Computed values

[r2SCAN+rVV10] a CuInP2S6-type monolayer of CuLaP2Se6, in a form with no polar shift, on the polar form's lattice (remark: not checked against measurements): E_rel (reference: polar phase) = 140.41 meV per 10-atom cell
[r2SCAN+rVV10] single-layer CuYP2S6 with the CuInP2S6 structure, in a form with the mobile ion in the middle plane, moved towards the other metal, on the polar form's lattice (remark: not checked against measurements): E_rel (reference: polar phase) = 134.56 meV per 10-atom cell